* oxygen at the (11-24)[1-100] symmetric tilt grain boundary in hcp ruthenium, one solute atom per 0.65 nm²: r²SCAN (remark: this method missed its lab check) E_seg at the most stable segregation site, relative to an interstitial site in bulk Ru (negative if bound) -1.96 eV
* B at the coincidence interface of Ru(0001) with N-terminated WC-type TaN(0001), one solute atom per 1.01 nm², matched at 16:13 surface cells, rotated by 13.9°, TaN strained by 2.2% and 2.2%: r²SCAN (remark: not checked against measurements; an idealized interface, with no sites tried inside the TaN) E_seg at the most stable segregation site, relative to an interstitial site in bulk Ru (negative if bound) -0.76 eV
* N at the coincidence interface of Ru(0001) with N-terminated TiN(111), most stable interstitial site, one solute atom per 1.01 nm², matched at 16:13 surface cells, rotated by 13.9°, TiN strained by 0.3% and 0.3%: r²SCAN (remark: not checked against measurements; an idealized interface, with no sites tried inside the TiN) impurity segregation energy, bulk Ru interstitial site as zero (negative = exothermic segregation) -0.33 eV
* C solute at the coincidence interface between Ru(0001) and Ti(0001), one solute atom per 1.01 nm², matched at 16:13 surface cells, rotated by 13.9°, Ti strained by 2.2% and 2.2%: GGA-PBEsol (remark: not checked against measurements; an idealized interface, with no sites tried inside the Ti; a lower, rearranged form isn't counted) E_seg at the most stable segregation site, relative to an interstitial site in bulk Ru (negative if bound) -2.10 eV